{"formula": "Fe6IrSi", "sg": "P4/mmm", "xc": "r2SCAN", "Fe–Fe nearest-neighbor distance [Å]": 2.49, "nearest-neighbour bond length d(Fe–Si) [Å]": 2.49, "nearest-neighbour bond length d(Fe–Ir) [Å]": 2.52}